{"compound": "CsNa2TaSe3O", "space_group": "Cm, monoclinic", "system": "under 3 GPa pressure", "method": "hybrid DFT (HSE06)", "largest O–ligand distance in the first coordination shell [Å]": 1.780, "ΔV/V [%]": -13.38}
{"compound": "low-temperature orthorhombic lanthanum copper oxide", "method": "DFT (r2SCAN)", "largest O–ligand distance in the first coordination shell [Å]": 2.736}
{"compound": "Al2Ti2O7", "space_group": "C2/c, monoclinic", "system": "uniaxial strain ε = +2.25% along [001]", "method": "DFT (r2SCAN)", "largest O–ligand distance in the first coordination shell [Å]": 1.936, "strain averaged over the two transverse directions [%]": 0.474}
{"compound": "La2TaNbO8", "space_group": "C2, monoclinic", "system": "ε_biax = -1.6% in the (100) plane", "method": "hybrid DFT (HSE06)", "largest O–ligand distance in the first coordination shell [Å]": 1.938}
{"compound": "ZrMoWO8", "space_group": "Cm", "system": "+1.5% uniaxial strain along [010]", "method": "DFT (PBEsol)", "largest O–ligand distance in the first coordination shell [Å]": 1.823, "strain averaged over the two transverse directions [%]": -0.949}
{"compound": "α-strontium monoaluminate", "system": "ε_biax = -1% in the (010) plane", "method": "DFT (r2SCAN)", "largest O–ligand distance in the first coordination shell [Å]": 1.769, "out-of-plane strain normal to (010) [%]": 0.796}
{"compound": "Ba3SrNi4O8", "space_group": "Imm2, orthorhombic", "system": "uniaxial strain ε = -0.5% along [001]", "method": "DFT (r2SCAN)", "largest O–ligand distance in the first coordination shell [Å]": 1.888, "strain averaged over the two transverse directions [%]": 0.163}
{"compound": "sulfuryl dichloride", "space_group": "Fdd2, orthorhombic", "method": "HSE06+D3", "largest O–ligand distance in the first coordination shell [Å]": 1.408}
{"compound": "CuZn2P2O8", "space_group": "P-1", "system": "-3.6% biaxial strain in the (100) plane", "method": "hybrid DFT (HSE06)", "largest O–ligand distance in the first coordination shell [Å]": 1.549, "out-of-plane strain normal to (100) [%]": 2.470}
{"compound": "La2AlLuO6", "space_group": "Pm, monoclinic", "system": "uniaxial strain ε = +2% along [001]", "method": "DFT (PBEsol)", "largest O–ligand distance in the first coordination shell [Å]": 2.456, "strain averaged over the two transverse directions [%]": -0.615}
{"compound": "Pb4Cd2O4BrCl3", "space_group": "P1, triclinic", "system": "ε_biax = +0.75% in the (010) plane", "method": "r2SCAN+rVV10", "largest O–ligand distance in the first coordination shell [Å]": 2.353, "out-of-plane strain normal to (010) [%]": -0.643}
{"compound": "monoclinic cadmium metasilicate", "system": "uniaxial strain ε = +1% along [010]", "method": "DFT (PBEsol)", "largest O–ligand distance in the first coordination shell [Å]": 1.673, "strain averaged over the two transverse directions [%]": -0.328}
{"compound": "KRuO3", "space_group": "P21/c", "system": "+1% biaxial strain in the (001) plane", "method": "hybrid DFT (HSE06)", "largest O–ligand distance in the first coordination shell [Å]": 2.039}
{"compound": "HfTa2VO8", "space_group": "C222, orthorhombic", "system": "under 9 GPa pressure", "method": "DFT (r2SCAN)", "largest O–ligand distance in the first coordination shell [Å]": 2.138, "ΔV/V [%]": -5.296}
{"compound": "nickel(II) selenite", "space_group": "Pnma, orthorhombic", "system": "ε_biax = -4.5% in the (001) plane", "method": "hybrid DFT (HSE06)", "remark": "not the ground state", "largest O–ligand distance in the first coordination shell [Å]": 1.721, "out-of-plane strain normal to (001) [%]": 3.512}
{"compound": "C6H5ClN2O2", "space_group": "Pc, monoclinic", "system": "under 1.5 GPa pressure", "method": "rVV10", "largest O–ligand distance in the first coordination shell [Å]": 1.274, "ΔV/V [%]": -8.577}
{"compound": "C22H19NOSe", "space_group": "P1, triclinic", "system": "under 3 GPa pressure", "method": "r2SCAN+D3(BJ)", "largest O–ligand distance in the first coordination shell [Å]": 1.224, "ΔV/V [%]": -13.93}
{"compound": "C14H14N4O6", "space_group": "P-1, triclinic", "system": "uniaxial strain ε = -1.2% along [010]", "method": "HSE06+D3", "largest O–ligand distance in the first coordination shell [Å]": 1.267, "strain averaged over the two transverse directions [%]": 0.528}
{"compound": "dilead silicate", "space_group": "Pnma, orthorhombic", "system": "under 2.5 GPa pressure", "method": "DFT (r2SCAN)", "largest O–ligand distance in the first coordination shell [Å]": 1.648, "ΔV/V [%]": -4.918}
{"compound": "CaZn2O3", "space_group": "Immm, orthorhombic", "system": "under 10 GPa pressure", "method": "hybrid DFT (HSE06)", "largest O–ligand distance in the first coordination shell [Å]": 2.074, "ΔV/V [%]": -6.449}
{"compound": "C9H11ClN2O", "space_group": "P-1", "system": "at 2 GPa", "method": "HSE06+D3", "largest O–ligand distance in the first coordination shell [Å]": 0.980, "ΔV/V [%]": -11.08}
{"compound": "C6H18BGaO", "space_group": "P2_1/c, monoclinic", "system": "under 0.5 GPa pressure", "method": "HSE06+D3", "largest O–ligand distance in the first coordination shell [Å]": 1.449, "ΔV/V [%]": -4.389}
{"compound": "PdPtBi2O8", "space_group": "P2/m, monoclinic", "system": "ε_biax = -1% in the (100) plane", "method": "DFT (PBEsol)", "largest O–ligand distance in the first coordination shell [Å]": 2.411}
{"compound": "C6HF5O", "space_group": "Cc", "system": "-2% uniaxial strain along [100]", "method": "r2SCAN+D3(BJ)", "largest O–ligand distance in the first coordination shell [Å]": 0.975, "strain averaged over the two transverse directions [%]": 0.842}
{"compound": "LaTaN2O", "space_group": "Fmmm", "system": "+1% biaxial strain in the (100) plane", "method": "hybrid DFT (HSE06)", "largest O–ligand distance in the first coordination shell [Å]": 2.022, "out-of-plane strain normal to (100) [%]": -0.565}
{"compound": "PtSi2O4", "space_group": "P21/c", "system": "-2% uniaxial strain along [100]", "method": "r2SCAN+rVV10", "largest O–ligand distance in the first coordination shell [Å]": 2.196, "strain averaged over the two transverse directions [%]": 0.637}
{"compound": "FeC4O4", "space_group": "Ibam", "system": "+1% uniaxial strain along [100]", "method": "r2SCAN+rVV10", "largest O–ligand distance in the first coordination shell [Å]": 1.152, "strain averaged over the two transverse directions [%]": -0.149}
{"compound": "C6F8O4", "space_group": "P-1", "system": "-1.5% uniaxial strain along [100]", "method": "HSE06+D3", "largest O–ligand distance in the first coordination shell [Å]": 1.383}
{"compound": "C3H6O", "space_group": "P2_1/c, monoclinic", "system": "under 6 GPa pressure", "method": "r2SCAN+D3(BJ)", "largest O–ligand distance in the first coordination shell [Å]": 1.218, "ΔV/V [%]": -22.35}
{"compound": "zirconium titanate", "space_group": "Pmmm, orthorhombic", "system": "uniaxial strain ε = +1.2% along [010]", "method": "DFT (r2SCAN)", "largest O–ligand distance in the first coordination shell [Å]": 2.137, "strain averaged over the two transverse directions [%]": -0.153}
{"compound": "carbon dioxide phase III", "system": "under 6 GPa pressure", "method": "HSE06+D3", "largest O–ligand distance in the first coordination shell [Å]": 1.159, "ΔV/V [%]": -26.53}
{"compound": "C23H12F3NO6S4", "space_group": "P-1, triclinic", "method": "rVV10", "largest O–ligand distance in the first coordination shell [Å]": 1.459}